According to PBE+U, KBaMnO3 [No. 64] has an enthalpy of formation of -2.22 eV per atom.
According to Stillinger-Weber (force field), wurtzite CdS [P63mc] has an elastic modulus C44 of 39.02 GPa. When it is measured, the C44 is 14.3 GPa (wurtzite, single crystal, isothermal, static bending and torsion).
At the MEAM (force field) level, MnFe2 [C2/m] shows a cell volume per atom of 12.0 A^3/atom.
According to LDA, CoCu3 [No. 225] has a magnetic moment per atom of 0.23 μB/atom.
According to PET-OMat-S (machine-learned potential), ordered Sn0.125Si0.875C [No. 8] (-4.5% [001] uniaxial strain, lateral dimensions fixed) has a strain energy of 30.94 meV/atom and a longitudinal stress in uniaxial tension (+) or compression (−) of -20.32 GPa.
At the r²SCAN+D3(BJ) level, RbAlH4 [No. 119] (remark: doubtful: it includes the strain energy of another functional's geometry) shows an enthalpy of formation of -0.24 eV per atom.
According to r2SCAN, TaNbTiN3 [Amm2] (on the lattice of TaNbVN3) has a DOS near E_F (about ±0.2 eV) of 0.468 states/eV per atom.
According to PBE+D3(BJ), SnSSe [No. 11] (-0.8% equibiaxial strain in (100)) has a cell volume per atom of 23.9 A^3/atom.
At the PBE level, ordered Sn0.75Ge0.25O2 [No. 121] shows a calculated band gap of 1.04 eV.
According to PBE+U, CaGa2Se4 [No. 82] has a harmonic mean of the directional hole effective masses of 1.036 mₑ.
According to GFN1-xTB (tight binding), ZrSe2 [No. 225] has a DOS near E_F (about ±0.2 eV) of 2.823 states/eV per atom, a ⟨v_F⟩ of 0.667 10⁵ m/s and a relative total energy (P21/c phase taken as zero) of 107.2 meV/atom.
According to RPBE, ordered Sn0.125Si0.875 [No. 38] has a calculated band gap of 0.31 eV.